Computed values

| Crystal | Space group | System | Theory | Remark | Result |
|---|---|---|---|---|---|
| aluminium tantalate | C2/m, monoclinic | neutral vacant aluminum site, 36-atom cell | PBEsol | - | total magnetic moment per cell 2.999 Bohr magnetons; maximum spin magnetic moment on a single atom 0.365 Bohr magnetons |
| Ga3AlSbAs3 | R3m, rhombohedral | - | MACE-MPA-0+D3(BJ) (machine-learned potential) | - | incompressibility 67 GPa |
| (010) In3P2Sb surface | Imm2, orthorhombic | 6.5 Å film | AM05 | doubtful: it includes the strain energy of another functional's geometry | surface energy 0.6 J m⁻² |
| Bi2Sb2SeTe5 | Pm, monoclinic | 2D sheet, 2 layers | r2SCAN+D4 | doubtful | ionisation energy 4.9 eV |